Within HSE06 at r2SCAN's lattice, the (Hf$_{Al}$–O$_{N}$) defect complex in wurtzite AlN (charge -1, Cs symmetry) is found to have a mean distance from O to 2 Al neighbours (for the defect's O) of 1.785 Å.